Computed values

According to LDA, Co4GeSi in P4/mmm (remark: doubtful: it includes the strain energy of another functional's geometry) has an energy of mixing from Co2Si and Co2Ge in the Fm-3m structure of -1.390 meV/atom.